Computed values

aluminum (110) (clean starting surface, added chlorine coverage 1.1 nm⁻²), recoil ejection of Cl from the surface, single recoil event of 4.867 eV, outermost Cl knocked outward at 0° to the surface normal, 1 Cl-Al bond to the substrate, 0.90 nm² supercell at 0 K
functional: r²SCAN molecular dynamics
remark: the fragment may still share charge with the slab where its flight was stopped
atomic-sphere magnetic moment of the Cl at t = 10.24 fs: 0.00 μ_B
atomic-sphere magnetic moment of the Cl at t = 22.39 fs: 0.00 μ_B
atomic-sphere magnetic moment of the Cl at t = 36.6 fs: 0.00 μ_B
atomic-sphere magnetic moment of the Cl at t = 50.4 fs: 0.00 μ_B
atomic-sphere magnetic moment of the Cl at t = 69.62 fs: 0.00 μ_B
atomic-sphere magnetic moment of the Cl at t = 91.81 fs: 0.30 μ_B